{"compound": "Mn2STe", "space_group": "P-6m2", "system": "+2.4% shear strain between [11-20] and [0001]", "method": "PET-OMat-S (machine-learned potential)", "E_strain [meV/atom]": 0.940, "shear stress component [GPa]": 0.648}
{"compound": "Mg₂Pb₃S₄Se", "space_group": "#44", "method": "rev-vdW-DF2", "theoretical minimum direct band gap [eV]": 1.147}
{"compound": "lead cadmium sulfide PbCdS₂", "space_group": "#140", "method": "r2SCAN meta-GGA", "mean atomic volume [Å³/atom]": 22.8}
{"compound": "In₄SeS₃", "space_group": "#1", "system": "(001) plane strained biaxially by -1.5%", "method": "r2SCAN+D3(BJ)", "mean atomic volume [Å³/atom]": 24.0}